1. AlCpCl adsorbed on Al/Sc-terminated Al3Sc(111): RPBE//rev-vdW-DF2 (remark: the same calculation in rev-vdW-DF2 missed its lab check; some starts fell apart, so it may be short-lived) E_f (vs. Al(s), CH4(g), HCl(g), H2(g)) 5.05 eV
2. a shorted capacitor of polar (Pca21) HfO2 (111) between N-ended MoN(0001) electrodes, 6 cation planes thick, NiAs-type MoN strained to fit the film, abrupt single-domain model, polarization counted from cubic fluorite: r2SCAN+rVV10 (remark: this method missed its lab check; the electrode is strained by up to 5.9%; an electrode reconstructed; includes any change in the interface's bonding) electron barrier change ΔΦ_n upon polarization switching (away from the electrode minus toward it) 0.25 eV, ferroelectric modulation of the electron barrier height after scaling to a thick film (polarisation away from minus towards the electrode) 0.29 eV, effective electrode screening length (λ_eff) 0.040 angstrom
3. wurtzite GaN, nitrogen–gallium divacancy, ground-state configuration in each charge state: HSE (remark: not checked against measurements) relaxation volume in charge state -2 with the Fermi level at the valence band maximum -1.8 Å^3, relaxation volume (charge state -2, electron reservoir at the CBM) -14.0 Å^3, ∂E^f/∂ε_biax, (001) plane, tensile ε > 0, q = -2, E_F = VBM 104 meV/%, slope of defect formation energy vs. tensile strain, uniaxial stress along [100], charge -2, Fermi level at the valence band edge 35 meV/%
4. chlorine-passivated germanium (110) surface, neutral P atom on Ge's site, periodic surface cell, 1.36 nm²: HSE06-D3(BJ)//r2SCAN+rVV10 (remark: r2SCAN+rVV10 missed its lab check; includes the strain of a crowded layer; its electronic state is in doubt) energy change on moving the atom from the sixth layer to the top layer -0.30 eV, E(layer 2) − E(layer 6) -0.14 eV, ΔE_seg from layer 6 to layer 3, negative when the atom prefers layer 3 -0.01 eV, segregation energy from the sixth to the fourth atomic layer, negative if favourable -0.01 eV, segregation energy from the sixth atomic layer to the top atomic layer, with that site's Cl gone to the gas as ½ Cl2 (negative if favourable) -0.29 eV